crystal; space group; case; theory; remark; result; experiment
AgZrSe₂; #164; -; optB88-vdW; -; volume 22 Å³/atom; -
silicon carbide; #24; under 10 GPa; vdW-DF2; doubtful: so small a gap may close between the k-points; theoretical band gap 0.1 eV; SiC (phase not stated) at ambient pressure: band gap = 2.3 eV (298 K, one of two polymorphs)
BaAgIn₂Ge; #44; -; PET-OMat-S (machine-learned potential); -; "shear modulus (Hill average) 15.81 GPa; Young's modulus (Hill average) 41.90 GPa; Poisson's ratio (Hill average) 0.326; longitudinal speed of sound in a polycrystal 3.024 km/s; transverse speed of sound in a polycrystal 1.538 km/s; elastic Debye temperature 170.6 K"; -
Zr₄Ni₄AlGaSb₂; #82; -; GAM; -; theoretical band gap 0.6 eV; -